Computed values

We ran r²SCAN on the neutral cesium vacancy in cubic K3CsIBr3 (Pm-3m) (32-atom cell) and found that its avg. 1NN radial relaxation around the defect (+ outward, − inward) is -0.029 Å and its maximum change in position of a host atom is 0.066 Å.
We ran GGA-PBE on a neutral tantalum antisite on the niobium site (site 2 of 2) in orthorhombic BiNb2TaO10 (Amm2) (28-atom cell) and found that its avg. 1NN radial relaxation around the defect (+ outward, − inward) is 0.000 Å and its maximum change in position of a host atom is 0.015 Å.
We ran GGA-PBEsol on the neutral silicon vacancy (site 5 of 6) in trigonal CSi3 (P3m1) (under -0.5% of biaxial strain in the (0001) plane, 32-atom cell) and found that its avg. 1NN radial relaxation around the defect (+ outward, − inward) is -0.412 Å and its maximum change in position of a host atom is 0.490 Å.
We ran GGA-PBE on the neutral lithium vacancy in rhombohedral Ta2LiNaO6 (R3) (40-atom cell) and found that its avg. 1NN radial relaxation around the defect (+ outward, − inward) is 0.118 Å and its maximum change in position of a host atom is 0.153 Å.
We ran r²SCAN on the neutral niobium vacancy in rhombohedral NbZrCN (R3m) (28-atom cell) and found that its avg. 1NN radial relaxation around the defect (+ outward, − inward) is 0.098 Å and its maximum change in position of a host atom is 0.138 Å.
When a neutral sulfur antisite on the sodium site (site 2 of 2) in β-NaS (32-atom cell) is calculated with r²SCAN, the avg. 1NN radial relaxation around the defect (+ outward, − inward) is 0.091 Å and the maximum change in position of a host atom is 0.387 Å.
When the neutral tantalum vacancy in orthorhombic NbTaAsP (Imm2) (36-atom cell) is calculated with r²SCAN, the avg. 1NN radial relaxation around the defect (+ outward, − inward) is -0.013 Å and the maximum change in position of a host atom is 0.091 Å.
We ran GGA-PBEsol on the neutral nitrogen vacancy in rhombohedral Ca2NBr (R-3m) (under +2.25% of biaxial strain in the (0001) plane (on the ordered crystal's own axes), 28-atom cell) and found that its avg. 1NN radial relaxation around the defect (+ outward, − inward) is 0.173 Å and its maximum change in position of a host atom is 0.178 Å.
When the neutral tin vacancy in rock-salt SnTe (32-atom cell) is calculated with DFT-LDA, the avg. 1NN radial relaxation around the defect (+ outward, − inward) is 0.006 Å and the maximum change in position of a host atom is 0.043 Å.
We ran r²SCAN on the neutral aluminum vacancy (site 5 of 6) in orthorhombic Al12NbTa2Ti (Pmmm) (32-atom cell) and found that its avg. 1NN radial relaxation around the defect (+ outward, − inward) is -0.029 Å and its maximum change in position of a host atom is 0.063 Å.
We ran r²SCAN on the neutral tungsten vacancy (next to 1 Ge and 9 Si) in orthorhombic ordered WGe0.75Si1.25 (Amm2) (24-atom cell) and found that its avg. 1NN radial relaxation around the defect (+ outward, − inward) is -0.037 Å and its maximum change in position of a host atom is 0.058 Å.
When a neutral Ga vacancy (site 3 of 3) in GaAlN2 (P3m1) (48-atom cell) is calculated with GGA-PBE, the avg. 1NN radial relaxation around the defect (+ outward, − inward) is 0.179 Å and the maximum change in position of a host atom is 0.238 Å.